Hf2Ti3MoSi4 in Pm, monoclinic / SCAN (remark: doubtful: it includes the strain energy of another functional's geometry) / formation energy referenced to the P4/m phases of Hf5MoSi4 and Ti5MoSi4 32.28 meV/atom
Hf4TiMoSi4 in P4/m, tetragonal / vdW-DF-C09 (remark: doubtful: it includes the strain energy of another functional's geometry) / formation energy referenced to the P4/m phases of Hf5MoSi4 and Ti5MoSi4 -11.59 meV/atom